crystal, space group, case, theory, remark, result
rhombohedral YOsH6, "R-3m, No. 166", -, LDA, -, net spin moment 0.04 Bohr magnetons per atom
orthorhombic LaO, "Fddd, No. 70", -, optPBE-vdW, -, density of states within about 0.4 eV of the Fermi energy 0.505 states/eV per atom
tetragonal ZrCoNiSi2, "I-4m2, No. 119", "ε = +2% along [001], all other strain components zero", LAK, -, net spin moment 0.29 Bohr magnetons per atom
trigonal Ba3Au2Zn2As4, "P-3m1, No. 164", +3% uniaxial deformation along [1-100], r2SCAN+D4, -, atomic volume 26.4 Å3/atom
rhombohedral Se4O9, "R-3, No. 148", under biaxial strain of -2% in the (0001) plane, MACE-MPA-0+D3(BJ) (machine-learned potential), -, lowest zone-center optical phonon frequency (negative if imaginary) 68.75 cm-1
tetragonal MgYAgAu, "I4/mmm, No. 139", -, PBEsol, -, calculated energy band gap 0.00 eV
HfTiSi2C4, P3m1, -, r2SCAN, -, cell parameter a 3.240 Å; lattice parameter c 10.89 Å; calculated density 5.545 g cm⁻³; avg. NN distance rNN 1.949 Å
tetragonal Hf3Cu, "P4/mmm, No. 123", lattice fixed to that of Hf3Pd, PBEsol, -, density of states within about 0.2 eV of the Fermi energy 0.995 states/eV per atom; Fermi-surface average of vF 2.905 10⁵ m/s; Drude plasma energy ħω_p averaged over directions 3.814 eV; Drude ħω_p (ab-plane component) 4.140 eV; intraband plasma frequency ωp (E ∥ c) 3.062 eV; (ρλ)_avg over directions 11.88 10⁻¹⁶ Ω m²
cubic Nb6PdPt, "Pm-3, No. 200", -, PBEsol, -, formation energy -0.30 eV/atom
orthorhombic MgAl2O4, "Cmcm, No. 63", -, PBE0-1/3, -, calculated energy band gap 8.97 eV
LaW2Si2C, P4/mmm, -, LDA, -, atomic volume 15.8 Å3/atom
tetragonal La2SrIn, "P4/mmm, No. 123", -, HSE06, doubtful: the cell is unstable against strain in DFT, elastic stiffness c11 2.15 GPa; elastic stiffness c12 68.67 GPa; elastic stiffness c13 19.38 GPa; elastic stiffness c33 16.30 GPa; elastic stiffness c44 19.01 GPa
InAl3P2Sb2, R3m, +1.5% biaxial strain in the (0001) plane, PBEsol+D3(BJ)+SOC, -, atomic volume 25.6 Å3/atom
hexagonal Nb4ZnAlC2, "P-6m2, No. 187", -, HSE06, -, density of states within about 0.2 eV of the Fermi energy 0.365 states/eV per atom
Cr3Si-type Nb3Pt, -, -, LDA, -, formation energy -0.43 eV/atom
monoclinic LaScTa2O8, "C2, No. 5", lattice fixed to that of LaLuTa2O8, PBE0-1/3, without LO-TO splitting, ω_max(Γ) 804 cm-1
orthorhombic Sn3HgS4, "Cmmm, No. 65", -, PET-OMat-S (machine-learned potential), without LO-TO splitting, ω_max(Γ) 217 cm-1
Pb3CdTe4, C2/m, -, HSE06, -, formation energy -0.44 eV/atom
tetragonal ScAsSe, "I4/mmm, No. 139", -, SOGGA11, -, Hill-averaged shear modulus GH 51.81 GPa; Young's modulus E in the Hill approximation 131.7 GPa; elastic stiffness c11 175.8 GPa; elastic stiffness c12 92.12 GPa; elastic stiffness c13 40.96 GPa; elastic stiffness c33 171.6 GPa
ScCdNi4, F-43m, -, mBEEF, -, density of states within about 0.2 eV of the Fermi energy 0.593 states/eV per atom
In2Al2PSb3, P-4m2, -, PBEsol, -, elastic stiffness c13 40.88 GPa; elastic stiffness c33 78.16 GPa; elastic stiffness c44 34.23 GPa; Voigt-Reuss-Hill Poisson ratio ν_VRH 0.283; calculated Vickers hardness (empirical relation) 4.074 GPa; polycrystalline longitudinal elastic wave velocity vl 4.321 km/s
triclinic Ca2Zr2PbGeO10, "P1, No. 1", -, r2SCAN, -, formation energy -2.75 eV/atom
trigonal HfTi2Ga3, "P-3m1, No. 164", -, MS-B86bl, -, calculated energy band gap 0.00 eV
orthorhombic CrNi5, "Cmmm, No. 65", -, PBEsol+SOC, -, density of states within about 0.2 eV of the Fermi energy 1.473 states/eV per atom; maximum site-projected spin moment 1.247 μB; maximum absolute local orbital moment 0.008 μB